DFT results

HSE06 hybrid DFT predicts that the point defect Ni_Ta in TaB2 (P-3m1) (substitution level 1/18) has an electronic density of states near the Fermi level (within about 0.4 eV) of 0.228 states/eV per atom.
SOGGA gives CaPd2O4 (I41/a) an electronic density of states near the Fermi level (within about 0.4 eV) of 0.704 states/eV per atom.
r2SCAN meta-GGA predicts that Ag2InSnTe4 (I-42m) has an electronic density of states near the Fermi level (within about 0.4 eV) of 0.267 states/eV per atom.
HSE03 predicts that BaSr8Ca4 (I4/m) has an electronic density of states near the Fermi level (within about 0.4 eV) of 1.108 states/eV per atom.
DFT (PBEsol) predicts that Co5Ni7B4 (P1) has an electronic density of states near the Fermi level (within about 0.4 eV) of 1.038 states/eV per atom, a spin polarisation in the vicinity of the Fermi level of -39.26 % and a maximum local spin moment of 1.199 μB.
DFT (PBEsol) gives I substituting for Te (site 1 of 3) in Ba2AlTe4 (P21/m) (1 in 16) (remark: doubtful) an electronic density of states near the Fermi level (within about 0.4 eV) of 0.115 states/eV per atom.
DFT (PBEsol) predicts that the point defect Fe_Sn in zeta′-Au5Sn (substitution level 1/4) (remark: doubtful) has an electronic density of states near the Fermi level (within about 0.4 eV) of 0.425 states/eV per atom and a total spin moment ms of the cell of 3.333 μB.
vdW-DF2 predicts that the point defect In_Zn (8-fold site) in Au5AgZn4 (P4/mmm) (substitution level 1/16) has an electronic density of states near the Fermi level (within about 0.4 eV) of 0.260 states/eV per atom.
SCAN+rVV10 predicts that the point defect V_Te^{0} in michenerite (PdBiTe) (24-atom host supercell) has an electronic density of states near the Fermi level (within about 0.4 eV) of 0.444 states/eV per atom.
HSE03 gives Ag2Cu (C2/m) an electronic density of states near the Fermi level (within about 0.4 eV) of 0.255 states/eV per atom.
SCAN+rVV10 gives the point defect Hg_Ga (next to 3 Pd, 2 Pt and 6 Ti) in Ti2PtPdGa2 (P-6m2) (doped with 12.5% mercury) an electronic density of states near the Fermi level (within about 0.4 eV) of 0.603 states/eV per atom.
HISS gives Cu substituting for Co in CoPtNi2Al2 (P4mm) (1 in 4) an electronic density of states near the Fermi level (within about 0.4 eV) of 0.285 states/eV per atom, a spin polarisation in the vicinity of the Fermi level of -1.50 %, a total spin moment ms of the cell of 6.34 μB and a maximum local spin moment of 1.951 μB.
HSEsol predicts that the point defect Pd_Cu in CuO (P42/mmc) (doped with 25% palladium) has an electronic density of states near the Fermi level (within about 0.4 eV) of 0.384 states/eV per atom.
rev-vdW-DF2 predicts that Lu substituting for W in WAl5 (P6322) (1 in 8) has an electronic density of states near the Fermi level (within about 0.4 eV) of 0.254 states/eV per atom.
DFT (PBEsol) predicts that the point defect Re_Mn in MnPdCu4 (F-43m) (substitution level 1/4) has an electronic density of states near the Fermi level (within about 0.4 eV) of 0.501 states/eV per atom, a spin polarisation in the vicinity of the Fermi level of -15.43 %, a total spin moment ms of the cell of 12.89 μB and a maximum local spin moment of 3.938 μB.
DFT (PBEsol) predicts that Ba6PdAu2Ag (R3) has an electronic density of states near the Fermi level (within about 0.4 eV) of 0.721 states/eV per atom.
r2SCAN meta-GGA gives the point defect Ir_Pt in L12 MnPt3 (Pm-3m) (doped with 8.33% iridium) an electronic density of states near the Fermi level (within about 0.4 eV) of 0.679 states/eV per atom, a spin polarisation in the vicinity of the Fermi level of 22.93 % and a maximum local spin moment of 3.961 μB.
DFT (PBEsol) predicts that Hf substituting for Sc in ScRh2Pt (P4/mmm) (1 in 8) has an electronic density of states near the Fermi level (within about 0.4 eV) of 0.856 states/eV per atom.
BEEF-vdW predicts that Au substituting for Co (next to 8 Co and 4 Ni) in Co5Ni4 (I4/mmm) (1 in 15) has an electronic density of states near the Fermi level (within about 0.4 eV) of 1.050 states/eV per atom, a spin polarisation in the vicinity of the Fermi level of -67.40 % and a maximum local spin moment of 1.687 μB.
r2SCAN meta-GGA gives the point defect Ni_Pd in ErPdCu4 (F-43m) (substitution level 1/4) an electronic density of states near the Fermi level (within about 0.4 eV) of 0.669 states/eV per atom, a spin polarisation in the vicinity of the Fermi level of -26.38 %, a total spin moment ms of the cell of 12.46 μB and a maximum local spin moment of 2.938 μB.
DFT (PBEsol) predicts that the point defect Mn_Hf in Hf3VC4 (Pm-3m) (substitution level 1/12) has an electronic density of states near the Fermi level (within about 0.4 eV) of 0.314 states/eV per atom, a spin polarisation in the vicinity of the Fermi level of -4.98 %, a total spin moment ms of the cell of 2.411 μB and a maximum local spin moment of 2.222 μB.
optB88-vdW predicts that SrPt3 (R-3m) has an electronic density of states near the Fermi level (within about 0.4 eV) of 0.589 states/eV per atom.
HSE06 hybrid DFT gives the point defect Al_Ti in delta′-Ti2N (doped with 12.5% aluminum) an electronic density of states near the Fermi level (within about 0.4 eV) of 0.309 states/eV per atom.
SOGGA gives the point defect Mo_W in Ca2FeWO6 (R3) (substitution level 1/4) (remark: doubtful) an electronic density of states near the Fermi level (within about 0.4 eV) of 0.248 states/eV per atom, a spin polarisation in the vicinity of the Fermi level of -96.08 %, a total spin moment ms of the cell of 16 μB and a maximum local spin moment of 3.713 μB.